Relaxed structures from a DFT study of the aqueous equilibrium [Bi(C2H5O7P2)(H2O)4] + H2O ⇌ [Bi(C2H5O7P2)(OH)(H2O)4]⁻ + H⁺; ligand, in any protonation state: 1-hydroxyethane-1,1-diphosphonate

They can include metastable forms and fragments. Learned potentials proposed many of the starting structures.

A dissolved species (1 Bi, 2 C, 17 H, 13 O and 2 P atoms, singlet), relaxed in B3LYP-D4 in a continuum of water:
35
pbc="F F F"
Bi -1.014 -0.994 -0.016
O 1.038 -0.887 -0.824
P 1.783 0.254 -1.605
O 0.85 0.876 -2.646
O 3.106 -0.243 -2.108
C 2.044 1.672 -0.383
C 3.524 1.902 -0.077
O 1.494 2.866 -0.973
P 1.111 1.42 1.185
O -0.342 1.054 0.856
O 1.81 0.492 2.132
O 1.092 2.872 1.873
H 3.646 2.75 0.614
H 3.976 1.012 0.38
H 4.062 2.128 -1.009
O -3.319 0.356 0.756
O -0.396 -3.543 -0.047
O -1.592 -2.173 -2.283
O -2.564 -1.852 2.304
O -1.59 0.615 -1.831
O 0.323 -1.703 2.002
H 0.996 2.574 -1.763
H 0.71 3.568 1.309
H -3.099 1.279 0.96
H -3.988 0.405 0.055
H -1.17 -4.118 -0.165
H -0.06 -3.746 0.842
H -2.193 -1.603 -2.789
H -2.063 -3.015 -2.176
H -3.169 -1.13 2.05
H -3.056 -2.668 2.126
H -0.686 0.802 -2.249
H -1.865 1.451 -1.421
H 0.936 -0.943 2.206
H -0.336 -1.73 2.717

A dissolved species (1 Bi, 2 C, 15 H, 12 O and 2 P atoms, singlet), relaxed in B3LYP-D4 in a continuum of water:
32
pbc="F F F"
Bi 1.311 -0.523 0.115
O 0.34 1.409 1.197
P -0.852 0.628 1.806
O -1.297 1.028 3.177
O -0.398 -0.864 1.655
C -2.281 0.834 0.616
C -2.537 2.32 0.37
O -3.479 0.283 1.181
P -1.907 -0.08 -0.952
O -0.435 0.15 -1.304
O -2.334 -1.51 -0.817
O -2.804 0.564 -2.117
H -2.68 2.842 1.328
H -3.446 2.45 -0.237
H -1.692 2.785 -0.156
O 2.415 -2.643 1.267
O 0.099 -2.742 -0.538
O 2.237 -1.355 -2.273
O 2.892 0.263 2.043
O 2.472 1.534 -0.995
H -3.397 -0.684 1.221
H -2.535 1.451 -2.412
H 2.027 -3.418 0.828
H 3.369 -2.709 1.101
H -0.842 -2.462 -0.676
H 0.414 -3.025 -1.411
H 1.58 -1.126 -2.952
H 3.034 -0.862 -2.526
H 3.814 0.394 1.765
H 2.563 1.15 2.264
H 2.264 1.57 -1.943
H 2.085 2.345 -0.624

A dissolved species (1 Bi, 2 C, 11 H, 10 O and 2 P atoms, singlet), relaxed in B3LYP-D4 in a continuum of water:
26
pbc="F F F"
Bi 0.813 -0.148 2.119
O 0.125 -1.699 0.62
P -1.094 -1.484 -0.306
O -1.345 -2.857 -1.088
O -2.333 -1.034 0.412
C -0.58 -0.344 -1.649
C 0.439 -1.018 -2.575
O -1.757 -0.012 -2.397
P 0.126 1.253 -0.919
O -0.078 1.169 0.646
O 1.613 1.313 -1.219
O -0.747 2.339 -1.486
H 0.793 -0.297 -3.325
H -0.033 -1.863 -3.096
H 1.306 -1.389 -2.013
O 2.778 0.136 0.74
O -1.534 -0.229 2.799
O 0.836 2.104 3.236
H 3.436 0.706 1.174
H 0.796 2.831 2.59
H -1.863 0.655 3.032
H -1.875 0.955 -2.314
H -2.01 -0.494 1.956
H 2.45 0.636 -0.089
H 1.639 2.265 3.761
H -1.9 -3.495 -0.606

A dissolved species (1 Bi, 2 C, 13 H, 11 O and 2 P atoms, singlet), relaxed in B3LYP-D4 in a continuum of water:
29
pbc="F F F"
Bi -0.426 -1.007 -1.119
O 1.202 0.67 -1.323
P 1.401 1.549 -0.082
O 2.903 1.338 0.445
O 1.178 3.023 -0.226
C 0.248 0.822 1.176
C 0.671 1.118 2.61
O 0.189 -0.577 0.941
P -1.448 1.449 0.778
O -1.639 0.95 -0.667
O -2.484 0.979 1.747
O -1.372 3.046 0.783
H 1.648 0.657 2.817
H -0.068 0.705 3.311
H 0.752 2.201 2.783
O 1.856 -2.127 -1.466
O -0.408 -3.395 -0.026
O -0.768 0.111 -3.573
O -2.634 -1.693 0.354
H 3.211 0.415 0.409
H -0.525 3.344 0.359
H 2.45 -1.503 -1.916
H 1.825 -2.914 -2.035
H -1.213 -3.318 0.516
H 0.317 -3.506 0.61
H -0.119 0.83 -3.648
H -0.538 -0.504 -4.288
H -2.78 -0.914 0.931
H -3.428 -1.747 -0.2

A dissolved species with 12 outer waters (1 Bi, 2 C, 37 H, 23 O and 2 P atoms, singlet), relaxed in B3LYP-D4 in a continuum of water:
65
pbc="F F F"
Bi -0.537 -1.197 -0.499
O 1.457 0.062 -0.438
P 1.702 0.981 0.762
O 2.927 0.406 1.58
O 1.93 2.435 0.44
C 0.169 0.781 1.789
C 0.402 1.149 3.252
O -0.257 -0.571 1.66
P -1.18 1.771 1.006
O -1.399 1.05 -0.331
O -2.405 1.885 1.866
O -0.604 3.237 0.761
H 1.162 0.485 3.686
H -0.53 1.04 3.822
H 0.75 2.189 3.344
O 1.559 -2.764 -1.01
O -0.609 -3.425 0.721
O -0.297 -0.342 -3.046
O -3.022 -1.547 -0.285
H 3.094 -0.578 1.409
H 0.368 3.199 0.538
H 1.896 -2.665 -1.947
H 1.259 -3.684 -0.932
H -1.498 -3.542 1.137
H 0.02 -3.327 1.48
H -0.688 0.568 -3.075
H 0.671 -0.166 -3.122
H -3.188 -2.28 0.351
H -3.529 -0.777 0.093
O -3.101 -3.334 1.792
H -3.698 -3.979 2.199
H -2.931 -2.616 2.461
O 3.239 -2.148 1.071
H 4.137 -2.487 0.94
H 2.725 -2.383 0.258
O 2.576 5.498 -2.991
H 3.397 5.478 -3.509
H 1.95 5.986 -3.55
O 2.423 0.328 -2.928
H 2.24 0.18 -1.969
H 2.296 1.298 -3.008
O 1.05 -2.656 2.768
H 1.929 -2.622 2.339
H 0.635 -1.799 2.495
O 1.657 2.957 -2.345
H 1.8 2.843 -1.38
H 1.988 3.857 -2.567
O 2.377 -2.436 -3.545
H 2.51 -1.467 -3.544
H 1.511 -2.564 -3.999
O -1.021 2.278 -2.744
H -1.249 1.975 -1.837
H -0.092 2.596 -2.652
O -4.457 0.404 0.914
H -3.754 0.998 1.28
H -4.97 0.96 0.308
O -2.337 -1.235 3.276
H -1.585 -0.963 2.687
H -2.972 -0.505 3.206
O -0.216 -2.607 -4.593
H -0.715 -3.313 -4.154
H -0.434 -1.79 -4.088
O -2.47 3.2 4.274
H -2.423 2.731 3.407
H -1.64 2.967 4.715

A dissolved species with 12 outer waters (1 Bi, 2 C, 39 H, 24 O and 2 P atoms, singlet), relaxed in B3LYP-D4 in a continuum of water:
68
pbc="F F F"
Bi 1.239 -0.641 0.261
O 0.119 1.647 0.902
P -1.084 0.933 1.564
O -1.566 1.533 2.861
O -0.618 -0.548 1.696
C -2.485 0.925 0.339
C -2.741 2.355 -0.143
O -3.692 0.49 0.963
P -2.035 -0.209 -1.076
O -0.537 -0.069 -1.332
O -2.49 -1.617 -0.8
O -2.797 0.334 -2.364
H -2.928 3.008 0.723
H -3.628 2.373 -0.791
H -1.889 2.755 -0.703
O 1.893 -1.99 2.253
O 0.007 -2.797 -0.295
O 3.064 -2.217 -0.622
O 3.28 0.425 1.341
O 2.324 0.698 -1.804
H -3.651 -0.454 1.247
H -2.325 1.115 -2.785
H 1.324 -2.81 2.315
H 2.806 -2.305 2.151
H -0.919 -2.522 -0.508
H 0.41 -3.099 -1.147
H 2.682 -2.623 -1.435
H 3.803 -1.635 -0.9
H 3.969 0.457 0.642
H 3.061 1.356 1.596
H 1.936 0.205 -2.568
H 1.83 1.553 -1.775
O 4.76 -0.008 -0.955
H 5.575 0.292 -1.383
H 4.009 0.404 -1.446
O -1.695 -2.293 3.378
H -1.253 -1.652 2.761
H -1.985 -1.705 4.11
O 0.807 -0.767 -3.554
H 0.497 -0.256 -4.339
H 0.17 -0.545 -2.832
O 0.469 2.587 4.468
H 1.162 2.736 3.795
H -0.275 2.213 3.944
O 0.177 -4.047 2.209
H -0.012 -3.785 1.282
H -0.534 -3.626 2.736
O -1.346 2.317 -3.39
H -1.821 3.144 -3.564
H -0.663 2.538 -2.705
O 1.438 -3.201 -2.589
H 1.485 -3.958 -3.192
H 1.203 -2.41 -3.137
O -3.761 -2.237 1.53
H -3.071 -2.36 2.223
H -3.266 -2.211 0.679
O 2.179 2.765 2.163
H 1.364 2.455 1.683
H 2.393 3.633 1.79
O -2.358 -0.068 4.954
H -3.309 0.072 5.069
H -2.104 0.52 4.2
O 0.601 2.8 -1.496
H 0.34 2.458 -0.602
H 0.873 3.72 -1.362
O -0.226 0.904 -5.487
H 0.436 1.447 -5.942
H -0.62 1.498 -4.806
